Calculated properties

[r²SCAN+rVV10] C7H6BFO3 in P-1: average on-site IFC (C) = 773 N/m, average on-site IFC (H) = 232 N/m, average on-site IFC (B) = 648 N/m, average on-site IFC (O) = 498 N/m, average on-site IFC (F) = 253 N/m